When Au2O4SnZn [P-3m1] is calculated with LDA, the formation energy per atom is -0.91 eV/atom.
When Ga3NPSb [Imm2] is calculated with PBE, the average volume per atom is 20.0 A^3/atom.